Computed values

Formula  Space group  Functional  ΔEf [eV/atom]
NbNiAl  F-43m  DFT (r2SCAN)  -0.4